First-principles data

[r2SCAN] heavily Ga-doped 4H-SiC (P6_3mc) with 2.78% substitution on the Si sublattice (1.3×10²¹ cm⁻³), periodic array of neutral dopants, site beside 4 C (hexagonal), at the undoped r2SCAN lattice, site symmetry 3m, no spin-orbit coupling (remark: not checked against measurements; another form is close in energy, and other methods may prefer it): VBM energy of the doped crystal relative to the pristine VBM, after alignment at the host cores = 0.157 eV, retained spectral weight at the valence band maximum (VBM) = 80 %, fraction of the valence band edge state on gallium = 5.7 %, CBM energy of the doped crystal relative to the pristine CBM, after alignment at the host cores = 0.096 eV, spectral weight retained by the conduction band edge = 98 %, Ga-projected weight of the conduction-band edge = 0.9 %
[rev-vdW-DF2] N* adlayer on a tetragonal MoSi₂(110) slab (Mo/Si termination), 1.25 nm² cell (remark: the surface itself rearranges): φ (coverage 5.6 nm⁻²) = 5.12 eV, average net Bader charge on each adsorbate at 5.6 nm^-2 = -1.98 e, φ (coverage 8.0 nm⁻²) = 5.39 eV, average net Bader charge on each adsorbate at 8.0 nm^-2 = -1.95 e